{"compound": "LiAg", "space_group": "P4/mmm", "method": "DFT (PBE)", "intraband plasma frequency ωp (isotropic average) [eV]": 7.391, "Drude plasma frequency for light polarized in the basal plane [eV]": 7.383, "ħω_p,c [eV]": 7.406, "bulk resistivity × MFP, directional mean [10⁻¹⁶ Ω m²]": 9.997, "ρλ perpendicular to the c-axis [10⁻¹⁶ Ω m²]": 10.04, "product of resistivity and electron mean free path along the c direction [10⁻¹⁶ Ω m²]": 9.908}